Simulation summary

W native oxide (a-WO3 model, OH coverage 4.1 nm⁻²) versus a-HfO2 (OH coverage 6.7 nm⁻²), initial uptake of MoO2Cl2 after the inhibitor butanethiol (100 Pa; a full layer wherever it stays), precursor gas at 10 Pa by transition-state theory on HSE06-D3(BJ)//r2SCAN+rVV10 (no better than guessing on published processes) (remark: r2SCAN+rVV10 missed its lab check on sticking probabilities; first steps on ideal surfaces, not a film's selectivity; one patch of a glass that a learned potential made; the limits are for a further step that takes 1 s or no time; this approach missed its lab check on selectivity; uptake on oxidised W is rough) => lower limit of log10 of the uptake rate on oxidised W over that on HfO2 (250 °C) -1.9, lower limit of log10 of the uptake rate on oxidised W over that on HfO2 (400 °C) -2.5, upper limit of log10 of the uptake rate on oxidised W over that on HfO2 (250 °C) 2.6, upper limit of log10 of the uptake rate on oxidised W over that on HfO2 (400 °C) 2.4